{"compound": "HgIn6Te4", "space_group": "P-1", "system": "(011) surface", "method": "r²SCAN+rVV10", "surface energy [J/m2]": 0.4}
{"compound": "LuInN2", "space_group": "R-3m", "system": "(10-14) surface", "method": "r²SCAN+rVV10", "surface energy [J/m2]": 1.4}
{"compound": "C2NiY(211) slab", "space_group": "No. 38", "system": "NM calculation", "method": "r²SCAN", "surface energy [J/m2]": 1.8}
{"compound": "As4Th3(001) slab", "space_group": "No. 129", "method": "r²SCAN", "surface energy [J/m2]": 0.7}
{"compound": "Tc5BeSi2", "space_group": "I4/mcm", "system": "(110) surface", "method": "r²SCAN", "surface energy [J/m2]": 2.5}
{"compound": "NF3", "space_group": "R3c", "system": "(01-15) surface", "method": "r²SCAN+rVV10", "surface energy [J/m2]": 0.1}
{"compound": "ScZrTi", "space_group": "P-6m2", "system": "(10-10) surface", "method": "r²SCAN+rVV10", "surface energy [J/m2]": 1.8}
{"compound": "As4BeCd(131) slab", "space_group": "No. 22", "method": "r²SCAN+rVV10", "remark": "may be polar", "surface energy [J/m2]": 0.7}
{"compound": "CdLu2O4(100) slab", "space_group": "No. 227", "method": "r²SCAN", "surface energy [J/m2]": 1.2}
{"compound": "HCFC-31 (CH2ClF)", "space_group": "No. 4", "system": "(20-1) surface", "method": "r²SCAN+rVV10", "surface energy [J/m2]": 0.1}
{"compound": "B3BeMn(31-2) slab", "space_group": "No. 8", "system": "NM calculation", "method": "r²SCAN", "surface energy [J/m2]": 2.8}
{"compound": "Hf4NbOScTc2(001) slab", "space_group": "No. 123", "method": "r²SCAN", "surface energy [J/m2]": 1.4}
{"compound": "BeC2Hf2(01-15) slab", "space_group": "No. 160", "method": "r²SCAN", "surface energy [J/m2]": 2.3}
{"compound": "orthorhombic perovskite barium hafnium sulfide(100) slab", "method": "r²SCAN+rVV10", "surface energy [J/m2]": 0.8}
{"compound": "fluorite-type Ga2Pt(211) slab", "method": "r²SCAN", "surface energy [J/m2]": 1.2}
{"compound": "GaIrZn(010) slab", "space_group": "No. 43", "method": "r²SCAN", "surface energy [J/m2]": 1.6}
{"compound": "TlInGaI3", "space_group": "P21/m", "system": "(101) surface", "method": "r²SCAN+rVV10", "surface energy [J/m2]": 0.2}
{"compound": "Cd2Cs4GeSiTe8(214) slab", "space_group": "No. 29", "method": "r²SCAN+rVV10", "surface energy [J/m2]": 0.3}
{"compound": "Al2MgTe4(011) slab", "space_group": "No. 38", "method": "r²SCAN+rVV10", "remark": "may be polar", "surface energy [J/m2]": 0.4}
{"compound": "B4ErW(211) slab", "space_group": "No. 55", "method": "r²SCAN", "surface energy [J/m2]": 2.5}
{"compound": "bismuth pyrotitanate (Bi2Ti2O7)", "space_group": "No. 9", "system": "(10-2) surface", "method": "r²SCAN", "surface energy [J/m2]": 0.8}
{"compound": "KN2Nb(101) slab", "space_group": "No. 122", "method": "r²SCAN", "remark": "perhaps lowered by a distortion", "surface energy [J/m2]": 1.3}
{"compound": "C2TiW(10-17) slab", "space_group": "No. 166", "method": "r²SCAN", "surface energy [J/m2]": 2.4}
{"compound": "Cl4Ga3O(100) slab", "space_group": "No. 2", "method": "r²SCAN+rVV10", "surface energy [J/m2]": 0.1}